amorphous Ge32Sb27Te41 by r2SCAN with HSE06's shift (remark: a learned potential made the glass) -> refractive index at 1550 nm 5.070
amorphous As39Sb26Se35 by r2SCAN with HSE06's shift (remark: a learned potential made the glass) -> refractive index at 1550 nm 3.854
amorphous Ga19Ge14Te67 by r2SCAN with HSE06's shift (remark: a learned potential made the glass) -> refractive index at 1550 nm 4.037
amorphous As8Ge44Se31Te17 by r2SCAN with HSE06's shift (remark: a learned potential made the glass) -> refractive index at 1550 nm 3.894
amorphous As13Ge36Se28Te23 by r2SCAN with HSE06's shift (remark: a learned potential made the glass) -> refractive index at 1550 nm 3.559
amorphous As9Sb19Se7Te65 by r2SCAN with HSE06's shift (remark: a learned potential made the glass) -> refractive index at 1550 nm 4.751
amorphous Sb42Se58 by r2SCAN with HSE06's shift (remark: a learned potential made the glass) -> refractive index at 1550 nm 3.423
amorphous Ge17Si15As8Se60 by r2SCAN with HSE06's shift (remark: a learned potential made the glass) -> refractive index at 1550 nm 2.443